Simulation summary

According to r²SCAN+rVV10, the etch step (*Ge)(*Si)(*SiCl)SiCl → the surface without it + SiCl2(g) (SiCl2 leaving, with its neighbour's Cl; Ge in place of one of the site's Si neighbours) on Si(100)-(2×1), with one Cl on each dimer atom (1.18 nm² cell) has a r(Si-Cl) at the TS, bond formed of 2.07 angstrom, an interatomic Si-Cl distance in the activated complex (bond cleaved by the reaction) of 3.46 angstrom, a Si-Si distance at the transition state (a bond that the reaction breaks, shorter of two) of 3.05 Å, a Si-Si distance at the transition state (a bond that the reaction breaks, longer of two) of 4.29 Å, an interatomic Si-Ge distance in the activated complex (bond cleaved by the reaction) of 4.28 angstrom and a lower bound on the barrier's imaginary frequency along the reaction coordinate at the transition state of 34 1/cm.